First-principles data

compound, space group, case, functional, remark, result
BaSr₂O₃, No. 164, -, r2SCAN, -, thermal expansion contribution to the band gap temperature coefficient at room temperature 0.07 meV/K; zero-point lattice expansion (ZPLE) contribution to the band gap ZPR 13 meV; thermal expansion (TE) correction to the static-lattice bandgap at room temperature 28 meV
RbSmS₂, No. 166, hole transport, r²SCAN + SOC, -, peak relaxation-time-normalized power factor at room temperature 7.2 ×10¹⁰ W/(m K² s); peak relaxation-time-normalized power factor at 600 K 22 ×10¹⁰ W/(m K² s); peak relaxation-time-normalized power factor at 900 K 42 ×10¹⁰ W/(m K² s)
HfPtAl, No. 189, -, PBEsol + SOC, -, electrical resistivity at 300 K 98 μΩ·cm
BaGa4O7, Pmn21, -, r2SCAN, -, α_V/3 at room temperature 7.1 10⁻⁶/K; mean α_L (300–1000 K) 8.3 10⁻⁶/K; direction-averaged linear thermal expansivity at room temperature from a full quasi-harmonic calculation 7.3 10⁻⁶/K; average Gruneisen parameter at room temperature 0.39; thermal pressure slope α_V·K_T at room temperature 0.84 MPa/K; volumetric expansion from zero-point vibrations relative to the static lattice 0.58 % of volume
Sr₅B₄TeO₁₄, No. 128, -, r2SCAN, -, electron Fröhlich parameter α_e 4.59; electron-polaron binding energy E_b 216 meV; e⁻ polaron eff. mass 2.9 m0; Fröhlich coupling constant α for holes 8.47; average ħω_LO 44 meV
Y₂Cu₂O₂TeS, No. 99, -, r2SCAN, -, rms vibrational amplitude of tellurium in the c direction at 298 K 0.098 Å; root-mean-square displacement of tellurium perpendicular to the c axis at 298 K 0.096 Å; rms vibrational amplitude of sulfur in the c direction at 298 K 0.091 Å; root-mean-square displacement of sulfur perpendicular to the c axis at 298 K 0.105 Å
Bi₂ZnPdO₆, No. 146, -, r²SCAN + SOC, "The undoped crystal's own electrons and holes change the coefficient by 10 μV/K or more up to 10¹⁸ per cm³ at 600 K and up to 10¹⁹ at 900 K, and the second set's often at heavier doping and lower temperature too. Those values, of which some even have their sign reversed, hang on the gap, and on giving electrons and holes the same relaxation time. r2SCAN usually makes a gap too narrow. HSE06 gives these bands a gap of 1.74 eV", n_i(600 K) 6.3e+16 cm⁻³; n_i(900 K) 2.3e+18 cm⁻³
ThAgPO, P4/nmm, electrons, HSE06 + SOC, -, thermopower at 900 K for a doping level of 1e+18 cm⁻³ -93 uV/K; thermopower at 900 K for a doping level of 1e+19 cm⁻³ -220 uV/K; thermopower at 900 K for a doping level of 1e+20 cm⁻³ -105 uV/K